DFT results

r²SCAN predicts that a (110) slab of BeGeN$_2$ (about 7 Å thick (on the ordered crystal's own axes), with Cd for the outermost Be) has a theoretical energy band gap of 0.73 eV. HSEsol predicts that an Au$_6$Ag$_5$In(001) slab [Immm] (18.2 Å film) has a theoretical energy band gap of 0.00 eV. HSEsol predicts that Al$_5$As$_3$Sb$_2$ [Cm] has a theoretical energy band gap of 1.60 eV. HSE06 gives the (10-10) surface of Ru5Ni [R32] (5.3 Å film) a theoretical energy band gap of 0.00 eV. r²SCAN predicts that Zr4TiZn5 [P4/mmm] has a theoretical energy band gap of 0.00 eV. LDA predicts that Ca$_2$Bi$_3$ [C2/m] has a theoretical energy band gap of 0.00 eV. HSE06 predicts that the (101) surface of Zr4Ag [I4/mmm] (9.4 Å film) has a theoretical energy band gap of 0.00 eV. Measurements on Ag2SnTe3 (phase not stated) find a band gap of 0.08 eV (thermal gap, transport). HSE06 gives Ag$_2$SnTe$_3$ [Cmc2$_1$] a theoretical energy band gap of 0.67 eV. optB88-vdW gives La3Pt4Ga4 [Immm] a theoretical energy band gap of 0.00 eV. PBEsol gives Ti$_3$TaCo$_4$Si$_4$ [Pmm2] a theoretical energy band gap of 0.00 eV. HSE06 predicts that Ga$_2$B$_4$AsSb$_5$ [Pmm2] has a theoretical energy band gap of 0.42 eV. HSE06 gives a Li$_4$BaBi$_2$(10-10) slab [R-3m] (7.0 Å film) (remark: doubtful: the cells may differ in a second way, such as a distortion that only some of them made, so their differences needn't come from the stated change) a theoretical energy band gap of 0.25 eV. PBEsol gives a LiSrZnF$_6$(11-20) slab [P312] (7.7 Å film) a theoretical energy band gap of 0.00 eV. DD-RSH-CAM gives BaAgCuSeS [C2/m] a theoretical energy band gap of 2.45 eV. HSE06 predicts that a TiPd$_2$Sn(100) slab [I4/mmm] (8.5 Å film) has a theoretical energy band gap of 0.00 eV. HISS predicts that Ni$_6$Cu$_4$AlGa [C2/m] has a theoretical energy band gap of 0.00 eV. r²SCAN0 gives NaAgZnCdIn$_2$S$_6$ [Pm] a theoretical energy band gap of 2.53 eV. HSE06 predicts that Mg$_5$Zn [P4/mmm] has a theoretical energy band gap of 0.00 eV. HSE12 predicts that a (110) slab of YScAgCu (about 10 Å thick) has a theoretical energy band gap of 0.00 eV. PBEsol gives the (010) surface of Fe3Si4 [C2/m] (7.2 Å film) a theoretical energy band gap of 0.00 eV. r²SCAN+D3(BJ) predicts that SbInSeTe$_2$ [R3m] has a theoretical energy band gap of 0.36 eV. r²SCAN gives a Cu$_5$Zn$_2$Al(100) slab [I4/mmm] (7.4 Å film) a theoretical energy band gap of 0.00 eV. RS-DDH predicts that GaAl$_4$N$_5$ [Imm2] has a theoretical energy band gap of 4.83 eV. HSE06 gives a (10-10) film of Ca2RhZn3 (about 9 Å thick (on the ordered crystal's own axes), with Y for the outermost Ca) a theoretical energy band gap of 0.00 eV.